DFT results

Ru2LaSiAs (I4mm); r2SCAN; mean Bader basin volume (La) 20.7 Å³; mean Bader basin volume (Ru) 18.6 Å³; mean Bader basin volume (Si) 14.2 Å³; mean Bader basin volume (As) 18.9 Å³
calcium chromium fluoride Ca2CrF6 (P4_2/mnm); r2SCAN+U; mean Bader basin volume (Ca) 11.9 Å³; mean Bader basin volume (Cr) 10.8 Å³; mean Bader basin volume (F) 16.3 Å³
vanadium tin arsenide V6SnAs (Pm-3); r2SCAN; mean Bader basin volume (V) 12.0 Å³; mean Bader basin volume (Sn) 21.1 Å³; mean Bader basin volume (As) 19.1 Å³
potassium titanium phosphide K2TiP2 (Ibam); r2SCAN+rVV10; mean Bader basin volume (K) 23.3 Å³; mean Bader basin volume (Ti) 11.1 Å³; mean Bader basin volume (P) 43.0 Å³
Pd3Ag2Zn (Cmmm); r2SCAN; mean Bader basin volume (Pd) 16.5 Å³; mean Bader basin volume (Ag) 15.7 Å³; mean Bader basin volume (Zn) 11.2 Å³
yttrium palladium silicide Y3Pd2Si4 (C2/m); r2SCAN; mean Bader basin volume (Y) 15.4 Å³; mean Bader basin volume (Pd) 23.8 Å³; mean Bader basin volume (Si) 20.8 Å³
niobium antimonide NbSb2 (C2/m); r2SCAN; mean Bader basin volume (Nb) 16.0 Å³; mean Bader basin volume (Sb) 26.4 Å³
Fe-Cu-Zn compound FeCuZn2 (R-3m); r2SCAN; mean Bader basin volume (Fe) 12.7 Å³; mean Bader basin volume (Cu) 12.6 Å³; mean Bader basin volume (Zn) 12.6 Å³
Sc5AsS5 (C2/m); r2SCAN; mean Bader basin volume (Sc) 10.5 Å³; mean Bader basin volume (As) 28.1 Å³; mean Bader basin volume (S) 27.2 Å³
Ag-Zn-In compound AgZnIn4 (P4/mmm); r2SCAN; mean Bader basin volume (Ag) 22.5 Å³; mean Bader basin volume (Zn) 18.6 Å³; mean Bader basin volume (In) 25.2 Å³
Tb-Au-Al compound TbAuAl (Pnma); r2SCAN; mean Bader basin volume (Tb) 17.5 Å³; mean Bader basin volume (Au) 33.5 Å³; mean Bader basin volume (Al) 11.4 Å³
MgFeAl9 (P63/mmc); r2SCAN; mean Bader basin volume (Mg) 10.2 Å³; mean Bader basin volume (Fe) 33.2 Å³; mean Bader basin volume (Al) 16.2 Å³
Y-Zn compound YZn12 (I4/mmm); r2SCAN; mean Bader basin volume (Y) 16.1 Å³; mean Bader basin volume (Zn) 15.0 Å³
FeKHBP2O9 (P-1); r2SCAN+U; mean Bader basin volume (K) 18.9 Å³; mean Bader basin volume (Fe) 7.5 Å³; mean Bader basin volume (H) 3.0 Å³; mean Bader basin volume (B) 1.1 Å³; mean Bader basin volume (P) 2.7 Å³; mean Bader basin volume (O) 15.0 Å³
Sr-Zn-Sn compound Sr2ZnSn3 (Cm); r2SCAN; mean Bader basin volume (Sr) 21.7 Å³; mean Bader basin volume (Zn) 25.1 Å³; mean Bader basin volume (Sn) 38.2 Å³
Hf-V-Ga compound Hf2VGa2 (P4/mbm); r2SCAN; mean Bader basin volume (Hf) 15.9 Å³; mean Bader basin volume (V) 15.9 Å³; mean Bader basin volume (Ga) 20.8 Å³
lanthanum palladium platinum phosphide La2Pd3PtP4 (P-4m2); r2SCAN; mean Bader basin volume (La) 20.3 Å³; mean Bader basin volume (Pd) 17.2 Å³; mean Bader basin volume (Pt) 20.2 Å³; mean Bader basin volume (P) 17.0 Å³
L-SbOF (Pnma); r2SCAN+rVV10; mean Bader basin volume (Sb) 19.0 Å³; mean Bader basin volume (O) 14.1 Å³; mean Bader basin volume (F) 15.3 Å³
La-Ag-Sn compound La2AgSn (P4/mmm); r2SCAN; mean Bader basin volume (La) 25.4 Å³; mean Bader basin volume (Ag) 30.5 Å³; mean Bader basin volume (Sn) 37.3 Å³
CoRuSe2 (P-4m2); r2SCAN+rVV10; mean Bader basin volume (Co) 12.0 Å³; mean Bader basin volume (Ru) 16.7 Å³; mean Bader basin volume (Se) 23.7 Å³
thallium cobalt bromide Tl4CoBr6 (Cc); r2SCAN+U+rVV10; mean Bader basin volume (Tl) 32.5 Å³; mean Bader basin volume (Co) 13.7 Å³; mean Bader basin volume (Br) 37.8 Å³
rubidium lead plutonium telluride Rb2PbPuTe4 (P2/m); r2SCAN+rVV10; mean Bader basin volume (Rb) 30.4 Å³; mean Bader basin volume (Pb) 27.9 Å³; mean Bader basin volume (Pu) 22.7 Å³; mean Bader basin volume (Te) 49.6 Å³
zirconium tantalum carbide ZrTa2C2 (Immm); r2SCAN; mean Bader basin volume (Zr) 13.7 Å³; mean Bader basin volume (Ta) 15.6 Å³; mean Bader basin volume (C) 12.5 Å³
chalcopyrite AlLiTe2; r2SCAN+rVV10; mean Bader basin volume (Li) 4.0 Å³; mean Bader basin volume (Al) 8.3 Å³; mean Bader basin volume (Te) 53.1 Å³